Within HISS, the boron-copper pair (B<sub>Si</sub>–Cu<sub>i</sub>) in α-quartz SiO<sub>2</sub> in P3<sub>2</sub>21 (net spin 0 μB at charge 0 and 1 μB at charge -1) (remark: one charge is never the lowest (negative U); from an extrapolated curve; such values missed their lab check) is found to have a Franck–Condon relaxation energy in charge state -1 after a vertical transition from charge state 0 of 2.33 eV and a Huang–Rhys factor S for relaxation in charge state -1 from the geometry of charge state 0 of 63.
The tungsten-vacancy pair (W<sub>Hf</sub>–V<sub>O</sub>) in baddeleyite-type HfO<sub>2</sub> (on the O site with 4 Hf neighbours at a mean 2.20 Å, net spin 2 μB at charge +2 and 1 μB at charge +1, in a metastable form at charge +2) was studied in DFT-HSE06 (remark: such values missed their lab check), where its Franck–Condon relaxation energy in charge state +2 after a vertical transition from charge state +1 equals 1.07 eV, its Huang–Rhys factor S for relaxation in charge state +2 from the geometry of charge state +1 equals 40, its effective vibrational energy ħΩ of the charge +2 state along the +2/+1 configuration coordinate equals 22 meV, its Franck–Condon relaxation energy in charge state +1 after a vertical transition from charge state +2 equals 1.11 eV, its Huang–Rhys factor S for relaxation in charge state +1 from the geometry of charge state +2 equals 37 and its effective vibrational energy ħΩ of the charge +1 state along the +2/+1 configuration coordinate equals 24 meV.
Within DFT-HSE06, Cr on La's site in hexagonal La2O3 in P-3m1 (net spin 1 μB at charge +2 and 2 μB at charge +1) (remark: such values missed their lab check) is found to have a Franck–Condon relaxation energy in charge state +2 after a vertical transition from charge state +1 of 1.23 eV, a Huang–Rhys factor S for relaxation in charge state +2 from the geometry of charge state +1 of 33, an effective vibrational energy ħΩ of the charge +2 state along the +2/+1 configuration coordinate of 32 meV, a Franck–Condon relaxation energy in charge state +1 after a vertical transition from charge state +2 of 1.28 eV, a Huang–Rhys factor S for relaxation in charge state +1 from the geometry of charge state +2 of 35 and an effective vibrational energy ħΩ of the charge +1 state along the +2/+1 configuration coordinate of 32 meV.
Within DFT-HSE06, Be on Ga's site next to Mg on Ga's site in wurtzite GaN in P63mc (net spin 1 μB at charge -1 and 0 μB at charge -2) (remark: the pair isn't bound at some charges; from an extrapolated curve; such values missed their lab check) is found to have a Franck–Condon relaxation energy in charge state -1 after a vertical transition from charge state -2 of 0.49 eV and a Huang–Rhys factor S for relaxation in charge state -1 from the geometry of charge state -2 of 10.
Within DFT-HSE06, the fluorine-hydrogen pair (F<sub>O</sub>–H<sub>i</sub>) in HfZrO<sub>4</sub> in Pc (on the O site with 1 Hf + 2 Zr neighbours at a mean 2.11 Å, net spin 1 μB at charge +1 and 0 μB at charge 0, in a metastable form at charge +1) (remark: one charge is never the lowest (negative U); such values missed their lab check) is found to have a Franck–Condon relaxation energy in charge state +1 after a vertical transition from charge state 0 of 1.55 eV, a Huang–Rhys factor S for relaxation in charge state +1 from the geometry of charge state 0 of 43, an effective vibrational energy ħΩ of the charge +1 state along the +1/0 configuration coordinate of 32 meV, a Franck–Condon relaxation energy in charge state 0 after a vertical transition from charge state +1 of 1.92 eV, a Huang–Rhys factor S for relaxation in charge state 0 from the geometry of charge state +1 of 43 and an effective vibrational energy ħΩ of the charge 0 state along the +1/0 configuration coordinate of 41 meV.
Te on O's site in bixbyite In2O3 in Ia-3 (net spin 0 μB at charge +6 and 1 μB at charge +5, in a metastable form at charge +6) was studied in DFT-HSE06 (remark: it has rearranged away from the named sites; a lower state was found; one charge is never the lowest (negative U); an unsure charge correction; such values missed their lab check), where its Franck–Condon relaxation energy in charge state +6 after a vertical transition from charge state +5 equals 1.63 eV.
Within r2SCAN with HSE06 band edges, bismuth incorporated on the gallium sublattice (Bi<sub>Ga</sub>) in GaAs (remark: unreliable, as a larger cell changes the relaxation energy greatly) is found to have a reorganization energy for hole capture by the q = 0 defect of 0.32 eV.
Within DD-r2SCAN, a native oxygen interstitial (O<sub>i</sub>) in monoclinic ZrO<sub>2</sub> in P2<sub>1</sub>/c (net spin 0 μB at charge +2 and 1 μB at charge +1) (remark: a lower electronic state was found; one charge is never the lowest (negative U); such values missed their lab check) is found to have a Franck–Condon relaxation energy in charge state +2 after a vertical transition from charge state +1 of 1.74 eV, a Huang–Rhys factor S for relaxation in charge state +2 from the geometry of charge state +1 of 27, an effective vibrational energy ħΩ of the charge +2 state along the +2/+1 configuration coordinate of 61 meV, a Franck–Condon relaxation energy in charge state +1 after a vertical transition from charge state +2 of 3.99 eV, a Huang–Rhys factor S for relaxation in charge state +1 from the geometry of charge state +2 of 120 and an effective vibrational energy ħΩ of the charge +1 state along the +2/+1 configuration coordinate of 31 meV.
Within DFT-r2SCAN, the scandium-vacancy pair (Sc<sub>Si</sub>–V<sub>C</sub>) in 4H-SiC (on the hexagonal site of C and the quasi-cubic site of Si, net spin 0 μB at charge -1 and 1 μB at charge -2) (remark: the spin is unsure; a lower electronic state was found; such values missed their lab check) is found to have a Franck–Condon relaxation energy in charge state -1 after a vertical transition from charge state -2 of 0.44 eV, a Huang–Rhys factor S for relaxation in charge state -1 from the geometry of charge state -2 of 9.0, an effective vibrational energy ħΩ of the charge -1 state along the -1/-2 configuration coordinate of 43 meV, a Franck–Condon relaxation energy in charge state -2 after a vertical transition from charge state -1 of 0.45 eV, a Huang–Rhys factor S for relaxation in charge state -2 from the geometry of charge state -1 of 8.9 and an effective vibrational energy ħΩ of the charge -2 state along the -1/-2 configuration coordinate of 45 meV.
Within DD-r2SCAN, a native indium interstitial (In<sub>i</sub>) in InP (net spin 1 μB at charge +2 and 0 μB at charge +1) (remark: such values missed their lab check) is found to have a Franck–Condon relaxation energy in charge state +2 after a vertical transition from charge state +1 of 0.20 eV, a Huang–Rhys factor S for relaxation in charge state +2 from the geometry of charge state +1 of 8.2, an effective vibrational energy ħΩ of the charge +2 state along the +2/+1 configuration coordinate of 23 meV, a Franck–Condon relaxation energy in charge state +1 after a vertical transition from charge state +2 of 0.17 eV, a Huang–Rhys factor S for relaxation in charge state +1 from the geometry of charge state +2 of 7.2 and an effective vibrational energy ħΩ of the charge +1 state along the +2/+1 configuration coordinate of 22 meV.
Within DFT-r2SCAN, potassium incorporated on the gallium sublattice (K<sub>Ga</sub>) in monoclinic Ga<sub>2</sub>O<sub>3</sub> (on the Ga site with 4 O neighbours at a mean 1.84 Å, net spin 4 μB at charge +2 and 3 μB at charge +1, in a metastable form at charge +1) (remark: the same atoms are lower as another defect; the spin is unsure; one charge would lose its carrier to a band; from an extrapolated curve; such values missed their lab check) is found to have a Franck–Condon relaxation energy in charge state +2 after a vertical transition from charge state +1 of 0.64 eV and a Huang–Rhys factor S for relaxation in charge state +2 from the geometry of charge state +1 of 20.
The vacancy-hydrogen pair (V<sub>Si</sub>–H<sub>i</sub>) in beta-Si<sub>3</sub>N<sub>4</sub> (net spin 0 μB at charge -1 and 1 μB at charge -2, in a metastable form at charge -1) was studied in HISS (remark: one charge is never the lowest (negative U); such values missed their lab check), where its Franck–Condon relaxation energy in charge state -1 after a vertical transition from charge state -2 equals 0.99 eV, its Huang–Rhys factor S for relaxation in charge state -1 from the geometry of charge state -2 equals 13, its effective vibrational energy ħΩ of the charge -1 state along the -1/-2 configuration coordinate equals 67 meV, its Franck–Condon relaxation energy in charge state -2 after a vertical transition from charge state -1 equals 1.04 eV, its Huang–Rhys factor S for relaxation in charge state -2 from the geometry of charge state -1 equals 14 and its effective vibrational energy ħΩ of the charge -2 state along the -1/-2 configuration coordinate equals 69 meV.
Within DD-r2SCAN, tungsten incorporated on the aluminum sublattice (W<sub>Al</sub>) in alpha-Al<sub>2</sub>O<sub>3</sub> in R-3c (net spin 0 μB at charge +3 and 1 μB at charge +2) (remark: a lower state was found; such values missed their lab check) is found to have a Franck–Condon relaxation energy in charge state +3 after a vertical transition from charge state +2 of 1.31 eV, a Huang–Rhys factor S for relaxation in charge state +3 from the geometry of charge state +2 of 16, an effective vibrational energy ħΩ of the charge +3 state along the +3/+2 configuration coordinate of 72 meV, a Franck–Condon relaxation energy in charge state +2 after a vertical transition from charge state +3 of 1.33 eV, a Huang–Rhys factor S for relaxation in charge state +2 from the geometry of charge state +3 of 17 and an effective vibrational energy ħΩ of the charge +2 state along the +3/+2 configuration coordinate of 71 meV.
The germanium-nitrogen pair (Ge<sub>Si</sub>–N<sub>i</sub>) in Si (net spin 1 μB at charge 0 and 0 μB at charge -1, in a metastable form at charge 0) was studied in DD-r2SCAN (remark: such values missed their lab check), where its Franck–Condon relaxation energy in charge state 0 after a vertical transition from charge state -1 equals 0.13 eV, its Huang–Rhys factor S for relaxation in charge state 0 from the geometry of charge state -1 equals 5.9, its effective vibrational energy ħΩ of the charge 0 state along the 0/-1 configuration coordinate equals 22 meV, its Franck–Condon relaxation energy in charge state -1 after a vertical transition from charge state 0 equals 0.14 eV, its Huang–Rhys factor S for relaxation in charge state -1 from the geometry of charge state 0 equals 7.8 and its effective vibrational energy ħΩ of the charge -1 state along the 0/-1 configuration coordinate equals 18 meV.